First-principles data

[DFT-r2SCAN] Fe2Co (#12): spontaneous magnetization = 2.48 T, P(EF) = -24 %; vs observed: Fe2Co (phase not stated): saturation magnetisation 2.43 T (298 K, saturation induction, approximate composition)
[DFT-r2SCAN] ScAsTe (P4/nmm): magnitude of the As quadrupole coupling constant = 197 MHz, highest nuclear quadrupole resonance frequency of arsenic = 98.4 MHz, principal component of the electric field gradient at the tellurium site = 8.02 ×10²¹ V/m², asymmetry parameter of the electric field gradient at Te = 0.00
[DFT-r2SCAN] Sc2Al3Si2 (#12): mean imaginary part of the interband dielectric function from 800 to 2500 nm = 32
[DFT-r2SCAN] NpRu2Si2 (I4/mmm): mean atoms-in-molecules (AIM) charge on Np = 1.58 e, mean atoms-in-molecules (AIM) charge on Ru = -1.02 e, mean atoms-in-molecules (AIM) charge on Si = 0.23 e
[DFT-r2SCAN] Ca2Au8Zn3Ga (#21): hyperbolic spectral bandwidth Δ(ħω) = 0.00 eV, mean imaginary part of the interband dielectric function from 800 to 2500 nm = 42
[DFT-r2SCAN] Ba2LuBiO6 (R-3): Ba 5p PDOS per atom integrated over occupied states = 5.9, occupied Ba 5p band center relative to the valence band maximum = -10.61 eV, Lu 5d PDOS per atom integrated over occupied states = 1.4, occupied Lu 5d band center relative to the valence band maximum = -2.35 eV, Lu 4f PDOS per atom integrated over occupied states = 14, occupied Lu 4f band center relative to the valence band maximum = -1.50 eV
[r2SCAN+rVV10] Y8AuTe4Se3 (#166): Te 5p PDOS per atom integrated over occupied states = 4.6, normalized first moment of the occupied Te 5p projected density of states about EF = -4.27 eV, Se 4p PDOS per atom integrated over occupied states = 4.6, normalized first moment of the occupied Se 4p projected density of states about EF = -5.12 eV
[r2SCAN+rVV10 shifted to the HSE06 gap] Tl5Br4Cl (#71): refractive index at 589 nm for light polarized along a = 2.31, RI at 589 nm (along b) = 2.32, nc(589 nm) = 2.31
[DFT-r2SCAN] Ca2GaSi2 (#12): mean atoms-in-molecules (AIM) charge on Ca = 1.35 e, mean atoms-in-molecules (AIM) charge on Ga = -0.62 e, mean atoms-in-molecules (AIM) charge on Si = -1.04 e
[DFT-r2SCAN] Ir4SiP (#123): mean atoms-in-molecules (AIM) charge on Ir = -0.55 e, mean atoms-in-molecules (AIM) charge on Si = 1.90 e, mean atoms-in-molecules (AIM) charge on P = 0.31 e
[r2SCAN+rVV10] Ca3PbPo4 (#47): Pb 6s PDOS per atom integrated over occupied states = 2.0, occupied Pb 6s band center relative to the valence band maximum = -7.54 eV, Pb 6p PDOS per atom integrated over occupied states = 1.8, occupied Pb 6p band center relative to the valence band maximum = -2.98 eV, Po 6p PDOS per atom integrated over occupied states = 5.1, occupied Po 6p band center relative to the valence band maximum = -1.69 eV
[r2SCAN shifted to the HSE06 gap+SOC] beta-SDU: RI at 589 nm (along b) = 1.99, principal refractive index at 589 nm (40° from a) = 2.01, n at 589 nm along the indicatrix axis 18° from the crystallographic c axis = 2.03
[DFT-HSE06] PtRh2Te2 (#72): calculated band gap including spin-orbit coupling = 0.00 eV
[r2SCAN+rVV10] Cs5Am2S4ICl8 (#71): principal component of the electric field gradient at the sulfur site = 18.3 ×10²¹ V/m², asymmetry parameter of the electric field gradient at S = 0.10, magnitude of the S quadrupole coupling constant = 30.7 MHz, highest nuclear quadrupole resonance frequency of sulfur = 15.4 MHz, principal component of the electric field gradient at the iodine site = -2.31 ×10²¹ V/m², asymmetry parameter of the electric field gradient at I = 0.99
[r2SCAN+rVV10] Ba2CuAs3 (#69): density of states at the Fermi level = 0.29 per eV per atom
[DFT-r2SCAN] HfZrPt4Al2 (P-6m2): abs. cross section per particle volume (small sphere in water, 400–700 nm) = 10 μm²/μm³, abs. cross section per particle volume (small sphere in water, 700–1350 nm) = 7.1 μm²/μm³
[DFT-r2SCAN] NbPt6Ag (P4/mmm): unscreened plasma energy of the conduction electrons = 4.60 eV, lowest principal unscreened plasma frequency = 3.96 eV, absorptance averaged over the solar spectrum in the opaque limit = 35 %, VLT (10 nm film) = 9 %, hyperbolic spectral bandwidth Δ(ħω) = 0.00 eV, mean imaginary part of the interband dielectric function from 800 to 2500 nm = 43
[DFT-r2SCAN] SrRhIrSn2 (#129): Sn 5p PDOS per atom integrated over occupied states = 2.8, normalized first moment of the occupied Sn 5p projected density of states about EF = -3.28 eV
[DFT-r2SCAN] CaPdAl (#57): abs. cross section per particle volume (small sphere in water, 400–700 nm) = 27 μm²/μm³, abs. cross section per particle volume (small sphere in water, 700–1350 nm) = 5.2 μm²/μm³
[DFT-r2SCAN] Mn2NiZn (#99): Mn 3d PDOS per atom integrated over occupied states = 5.6, normalized first moment of the occupied Mn 3d projected density of states about EF = -3.31 eV, Ni 3d PDOS per atom integrated over occupied states = 9.0, normalized first moment of the occupied Ni 3d projected density of states about EF = -1.92 eV, Zn 3d PDOS per atom integrated over occupied states = 9.9, normalized first moment of the occupied Zn 3d projected density of states about EF = -7.59 eV
[DFT-r2SCAN] EuFe2AsN (#63): ΔEf = -0.72 eV/atom
[DFT-r2SCAN] Li6Hf2O7 (#15): conduction-band density-of-states effective mass = 1.1 m₀, CB effective density of states at 300 K = 2.7e+19 cm^-3, spacing of the two lowest CBs = 0.00 eV, hole effective mass mh* = 2.0 m₀, hole density-of-states effective mass = 2.3 m₀, hole effective density of states (Nv) at 300 K = 8.9e+19 cm^-3
[DFT-HSE06] CaUF6 (#225): calculated min. direct gap = 3.62 eV
[r2SCAN shifted to the HSE06 gap] Rb2Na4P6O18·6H2O (#2): refractive index n (λ → ∞) = 1.50, high-frequency dielectric constant = 2.24, refractive index at a wavelength of 589 nm = 1.51, long-wavelength birefringence = 0.034, 589 nm birefringence = 0.034, νd = 83